Calculated properties

The (001) surface plane of orthorhombic dilead trioxide (Pb2O3) [Pnma] (film thickness 5.9 Å) was studied in DFT-PBEsol, where its specific surface energy equals 0.4 J/m2. Within DFT-HSE06, monoclinic Cs2SrZn2Se4 (110) [C2/m] (film thickness 12.2 Å) is found to have a calculated Eg of 2.9 eV. Within DFT-r2SCAN, ScNiCu [Cmcm] is found to have an E_f of -0.4 eV/atom. Within DFT-PBEsol, a neutral Ni vacancy (next to 4 N) in RbNiC2N2Br [I4/mmm] (28-atom cell, from the pure elements) (remark: doubtful) is found to have a formation energy of 3.1 eV. orthorhombic CaCuAl (100) [Pnma] (film thickness 14.0 Å) was studied in DFT-r2SCAN, where its mean nearest-neighbour (NN) spacing equals 2.637 Å, its vertical distance between the film's topmost and bottommost nuclei equals 13.19 Å and its shortest nearest-neighbor distance equals 2.403 Å. Within DFT (LDA), Mo3Ni2N [P4132] (remark: doubtful: the average over energy may be far from the value at the Fermi level itself, and can even change the other way) is found to have a density of electronic states g(E) within roughly 0.4 eV on either side of the Fermi level of 0.646 states/eV per atom. orthorhombic Ta3Ti3WCo5 [Imm2] was studied in MACE-MPA-0 (machine-learned potential), where its compression modulus equals 196 GPa. Within DFT (LDA), MgZn7O8 [R3m] is found to have a calculated largest spacing between adjacent energy levels near the Fermi level of 0.804 eV and a calculated E_LUMO − E_HOMO of 0.804 eV.